First-principles data

Task: estimate the DFT-PBE result for YScAg2 [Fm-3m].
Answer: total magnetic moment per atom 0.00 μB/atom

Task: estimate the DFT-r2SCAN result for Cu2SnO3 [#12].
Answer: total magnetic moment per atom 0.00 μB/atom

Task: estimate the DFT-PBE result for the (103) facet of Li2BN2 [#139].
Answer: surface energy γ 0.06 J m⁻²

Q: What does DFT-r2SCAN give for LaCuIn [#189]?
A: The volume per atom is 23.5 A^3/atom.